First-principles data

Compound & System & Functional & Remark & Mean internuclear distance r of the bonds taking part in the stretch [Å] \\
\hline
α-cristobalite SiO2(101) with 4.9 single silanols per nm² & band of the antisymmetric C-H stretch of CH3 bonded to C (2 modes per cell) at the reacting site after the step O-H* + Hf(MeCp)2Me(OMe) → O-Hf(MeCp)Me(OMe)* + MeCpH, 1.6 nm² cell & PBEsol & the product may have lower forms & 1.103 \\